Calculated properties

a-Al2O3/a-InGaZnO4 stack, In atom (bonded to 4 O at 2.07 to 2.31 Å and 1 S at 2.46 Å; bonded to the added S; 1.2 Å into the amorphous InGaZnO4 from the interface) at an O vacancy with added S (charge 0; 0.3 Å into the amorphous Al2O3 from the interface) in a stack
functional: HSE06 hybrid DFT
remark: one small model of the interface; includes a wider rearrangement of the stack
In IAO charge (ground state): 1.14 e